Calculations on Ti3Co4 (space group I4/mmm) with PBEsol yield a bulk modulus of 170 GPa.

With r2SCAN, we obtain for Co2Pd3Ni3 (space group No. 47) a bulk modulus of 192 GPa.

With PET-OMAD-S (machine-learned potential), we obtain for NaScO2 (space group No. 194) a bulk modulus of 104 GPa.

Measurements on TiS2 (P-3m1) find a bulk modulus of 45.9 GPa. With MACE-MPA-0+D3(BJ) (machine-learned potential), we obtain for TiS2 (space group P42/nmc) a bulk modulus of 34 GPa.

Calculations on ScCd2Zn (space group Fm-3m) with PBEsol yield a bulk modulus of 78 GPa.

Calculations on HfNb2WC3 (space group R3m) with PET-OMat-S (machine-learned potential) yield a bulk modulus of 254 GPa.

Calculations on Cd4Zn3S6Se (space group R3m) with PET-OMat-S+D3(BJ) (machine-learned potential) yield a bulk modulus of 62 GPa.

Calculations on Mg3Al2S5Se (space group No. 146) with SevenNet-l3i5 (machine-learned potential) yield a bulk modulus of 40 GPa.

Calculations on C18H12N2Se2 (space group P-1) with r²SCAN+D3(BJ) (remark: doubtful: it relaxed to a cell whose proportions differ from the given one's by over 8%) yield a bulk modulus of 13 GPa.

Calculations on PbLiSeF (space group P4/nmm) with PBEsol yield a bulk modulus of 53 GPa.

With SevenNet-l3i5 (machine-learned potential), we obtain for Sn4P5 (space group No. 12) (remark: doubtful: it relaxed to a cell whose proportions differ from the given one's by over 8%) a bulk modulus of 47 GPa.

Calculations on CrRhTe (space group No. 63) (at 4 GPa) with HSE06+D3(BJ) yield a bulk modulus of 115 GPa.

With PET-OMat-S (machine-learned potential), we obtain for Nb3W2 (space group No. 12) (in the unit cell of V3W2) a bulk modulus of 452 GPa.

Calculations on MoNi4 (space group No. 166) with PBEsol yield a bulk modulus of 226 GPa.

Calculations on Cu2AgIn4 (space group R-3m) with r2SCAN yield a bulk modulus of 71 GPa.

With PET-OMAD-S+D3(BJ) (machine-learned potential), we obtain for Sc4Sb2Se9 (space group No. 8) a bulk modulus of 46 GPa.